## TiRuGe (Ima2), electrons
r2SCAN + spin-orbit coupling results
remark: The undoped crystal's own electrons and holes change the coefficient by 10 μV/K or more up to 10²¹ per cm³ at 300 K, up to 10²¹ at 600 K and up to 10²¹ at 900 K, and the second set's often at heavier doping and lower temperature too. Those values, of which some even have their sign reversed, hang on the overlap, and on giving electrons and holes the same relaxation time. HSE06 gives these bands no gap
Seebeck coefficient S at T = 600 K and doping concentration 1e+18 cm⁻³: -3 uV/K
Seebeck coefficient S at T = 600 K and doping concentration 1e+19 cm⁻³: -3 uV/K
Seebeck coefficient S at T = 600 K and doping concentration 1e+20 cm⁻³: -3 uV/K
Seebeck coefficient S at T = 600 K and doping concentration 1e+21 cm⁻³: -6 uV/K

## Pt2TeSe3 (C2/m), electrons
HSE06 + spin-orbit coupling results
Seebeck coefficient S at T = 600 K and doping concentration 1e+18 cm⁻³: -142 uV/K
Seebeck coefficient S at T = 600 K and doping concentration 1e+19 cm⁻³: -283 uV/K
Seebeck coefficient S at T = 600 K and doping concentration 1e+20 cm⁻³: -212 uV/K
Seebeck coefficient S at T = 600 K and doping concentration 1e+21 cm⁻³: -84 uV/K

## BaCa2BiAs (P4mm), holes
r2SCAN + spin-orbit coupling results
Seebeck coefficient S at T = 600 K and doping concentration 1e+18 cm⁻³: 648 uV/K
Seebeck coefficient S at T = 600 K and doping concentration 1e+19 cm⁻³: 451 uV/K
Seebeck coefficient S at T = 600 K and doping concentration 1e+20 cm⁻³: 260 uV/K
Seebeck coefficient S at T = 600 K and doping concentration 1e+21 cm⁻³: 101 uV/K

## wurtzite-derived Mg2SbN3 (Cmc21), electrons
HSE06 + spin-orbit coupling results
Seebeck coefficient S at T = 600 K and doping concentration 1e+18 cm⁻³: -404 uV/K
Seebeck coefficient S at T = 600 K and doping concentration 1e+19 cm⁻³: -214 uV/K
Seebeck coefficient S at T = 600 K and doping concentration 1e+20 cm⁻³: -72 uV/K

## BCoMo (Pnma), electrons
r2SCAN + spin-orbit coupling results
remark: The undoped crystal's own electrons and holes change the coefficient by 10 μV/K or more up to 10²¹ per cm³ at 300 K, up to 10²¹ at 600 K and up to 10²¹ at 900 K, and the second set's often at heavier doping and lower temperature too. Those values, of which some even have their sign reversed, hang on the overlap, and on giving electrons and holes the same relaxation time. r2SCAN can close a real gap. HSE06 gives these bands no gap
Seebeck coefficient S at T = 600 K and doping concentration 1e+18 cm⁻³: 7 uV/K
Seebeck coefficient S at T = 600 K and doping concentration 1e+19 cm⁻³: 7 uV/K
Seebeck coefficient S at T = 600 K and doping concentration 1e+20 cm⁻³: 6 uV/K
Seebeck coefficient S at T = 600 K and doping concentration 1e+21 cm⁻³: -8 uV/K

## alpha-PtO2 (P-3m1), electrons
r2SCAN + spin-orbit coupling results
Seebeck coefficient S at T = 600 K and doping concentration 1e+18 cm⁻³: -754 uV/K
Seebeck coefficient S at T = 600 K and doping concentration 1e+19 cm⁻³: -556 uV/K
Seebeck coefficient S at T = 600 K and doping concentration 1e+20 cm⁻³: -360 uV/K
Seebeck coefficient S at T = 600 K and doping concentration 1e+21 cm⁻³: -179 uV/K

## La2MgPtO6 (P21/c), holes
HSE06 + spin-orbit coupling results
Seebeck coefficient S at T = 600 K and doping concentration 1e+18 cm⁻³: 705 uV/K
Seebeck coefficient S at T = 600 K and doping concentration 1e+19 cm⁻³: 507 uV/K
Seebeck coefficient S at T = 600 K and doping concentration 1e+20 cm⁻³: 312 uV/K
Seebeck coefficient S at T = 600 K and doping concentration 1e+21 cm⁻³: 136 uV/K

## BGe3H4NO8 (P-1), holes
HSE06 + spin-orbit coupling results
remark: The holes are so heavy that they may hop rather than move in bands, which the calculation assumes
Seebeck coefficient S at T = 600 K and doping concentration 1e+18 cm⁻³: 773 uV/K
Seebeck coefficient S at T = 600 K and doping concentration 1e+19 cm⁻³: 575 uV/K
Seebeck coefficient S at T = 600 K and doping concentration 1e+20 cm⁻³: 376 uV/K
Seebeck coefficient S at T = 600 K and doping concentration 1e+21 cm⁻³: 172 uV/K